formula  case  method  remark  result
gaseous SnCl(NMe2)⁺  doublet, cation of: chloro(dimethylamido)tin  ωB97X-D3(BJ)  a structure keeps a stray imaginary mode  q_Hirshfeld(Sn) 0.72 e; q_Hirshfeld(Cl) -0.12 e; Hirshfeld charge of the dimethylamido group 0.40 e; Hirshfeld N_α − N_β for the Sn atom 0.03; Hirshfeld N_α − N_β for the Cl atom 0.01; Hirshfeld spin pop. on NMe2 0.97
crystalline InGaZnO₄ (R3m) containing 4.9×10²⁰ cm⁻³ of substitutional Sn on 4% of the In positions  crystalline, Ga and Zn in distinct layers, ordered neutral dopants, lattice constants fixed at pristine r2SCAN values, SOC neglected  r2SCAN meta-GGA  the same calculation in HSE06 missed its lab check  E_F − E_VBM 2.478 eV; increase in the optical absorption threshold energy 0.736 eV; electron effective mass from the plasma frequency 0.357 m_e; unscreened plasma energy ħω_p 1.38 eV